r²SCAN gives tetragonal Ni<sub>5</sub>IrZn<sub>4</sub> (P4/mmm) a ΔE<sub>f</sub> of -0.18 eV atom⁻¹. r²SCAN gives orthorhombic Ag<sub>6</sub>Au<sub>5</sub>In (Immm) an imaginary dielectric function ε<sub>2</sub> (interband only) at 0.5 eV of 80, an imaginary dielectric function ε<sub>2</sub> (interband only) at 0.75 eV of 26, an imaginary dielectric function ε<sub>2</sub> (interband only) at 1 eV of 13, an imaginary dielectric function ε<sub>2</sub> (interband only) at 1.25 eV of 10, an imaginary dielectric function ε<sub>2</sub> (interband only) at 1.5 eV of 6.6 and an imaginary dielectric function ε<sub>2</sub> (interband only) at 2 eV of 4.5.